Within MACE-MPA-0 (machine-learned potential), zirconium tungsten tin sulfide (ZrWSn2S8) [C2/m] (sheared by +2.25% between the [010] and [001] axes) is found to have an energy relative to the unstrained cell of 0.493 meV/atom and a shear stress of 0.303 GPa. Within DFT-LDA, TiTaAl6 [C2/m] is found to have an energy of formation of -0.39 eV/atom. Mg3SSeTe [P3m1] (-0.5% uniaxial strain along [11-20]) was studied in DFT (PBE), where its mean transverse strain equals 0.160 %. CoFe intermetallic [R-3m] (uniaxial strain ∥ [0001]: +0.75%) was studied in DFT (PBEsol), where its net moment equals 2.00 μB/atom. When unstrained CoFe (CsCl type (B2), Pm-3m) is measured, the saturation moment per atom is 2.35 μB (atomically ordered). potassium iron nickel fluoride (K3FeNi2F9) [P6_3/mmc] was studied in PBE+U, where its volume equals 14.4 Å³/atom. ordered Ga0.5Al0.5P [R3m] was studied in PET-OMat-S (machine-learned potential), where its bulk modulus equals 78 GPa. barium strontium zirconium oxide (BaSrZr2O6) [Amm2] (uniaxial strain ∥ [001]: -2.4%) was studied in DFT (PBEsol), where its energy relative to the unstrained cell equals 5.224 meV/atom and its uniaxial stress, positive in tension equals -4.826 GPa. Within MACE-MPA-0+D3(BJ) (machine-learned potential), ordered Sn0.5Si0.5O2 [C2] is found to have a volume of 17.9 Å³/atom. Within DFT (PBE), magnesium carbodiimide [R-3m] is found to have an energy of formation of -0.65 eV/atom. As measured, it has a formation enthalpy of -60.3 kcal/mol (298 K). CuAsBr4 [C2/m] (external pressure of 1.5 GPa) was studied in MACE-MPA-0+D3(BJ) (machine-learned potential) (remark: without LO-TO splitting), where its top optical phonon equals 224 cm-1. Within PW91, ordered KIn1.5Ga1.5 [R3m] (remark: doubtful) is found to have a density of states within about 0.2 eV of the Fermi level of 0.337 states/eV per atom. Mn2Ca2SbAs2 [C2/m] was studied in DFT (PBE), where its volume equals 23.4 Å³/atom. GaAlAsP [Pmm2] was studied in r2SCAN+rVV10 (remark: doubtful), where its mean electron mass equals 0.37 m_e. Within DFT (PBE), rock-salt RbBr [Fm-3m] (+3% biaxial strain in the (110) plane) is found to have a density of 3.064 g/cm³, a mean distance to the nearest neighbour of 3.523 Å, a shortest distance from Br to its first shell of neighbours of 3.523 Å, a longest distance from Br to its first shell of neighbours of 3.615 Å and a strain normal to the (110) plane of -2.261 %. Experimentally, unstrained RbBr (cubic, Fm-3m) has a density of 3.35 g/cm³ (298 K). An isolated sheet of hafnium silicon telluride was studied in r2SCAN meta-GGA (remark: without LO-TO splitting), where its top optical phonon equals 330 cm-1. Within r2SCAN meta-GGA, 2H delafossite silver cobaltite (+0.75% isotropic strain within the (0001) plane) is found to have a lowest optical phonon at the zone centre (negative if imaginary) of 39.01 cm⁻¹. Within DFT (PBEsol), NiPd [P4/nmm] is found to have a net moment of 0.49 μB/atom. Within r2SCAN meta-GGA, barium strontium titanium oxide (Ba2SrTi3O9) [Cmmm] (-2% isotropic strain within the (001) plane) is found to have a lattice constant a of 5.506 Å, a lattice constant b of 16.50 Å, a lattice constant c of 4.027 Å, a density of 5.900 g/cm³, a mean distance to the nearest neighbour of 2.113 Å and a shortest distance from Ba to its first shell of neighbours of 2.752 Å. NbBi intermetallic [I4_1md] (+1.6% isotropic strain within the (001) plane) was studied in PET-MAD-S 1.6 (machine-learned potential), where its volume equals 23.5 Å³/atom. galena (lead monosulfide) (sheared by +1.2% between the [001] and [110] axes) was studied in HSE06@PBE, where its theoretical band gap equals 0.78 eV. Measurements on unstrained PbS (NaCl type, Fm-3m) find a band gap of 0.42 eV (300 K, direct). Within r2SCAN meta-GGA, ordered Cd0.75Zn0.25Se [P2_1] is found to have a theoretical smallest direct gap of 1.215 eV. Within DFT (PBE), Al2Ga3NAs4 [R3m] is found to have a volume of 21.3 Å³/atom. hafnium cobalt nickel silicide (HfCoNi2Si4) [Pm] (external pressure of 5 GPa) was studied in DFT (PBEsol), where its volume equals 12.5 Å³/atom. ZrTiN2 [R-3m] was studied in PET-OMAD-S (machine-learned potential), where its energy of formation equals -1.92 eV/atom.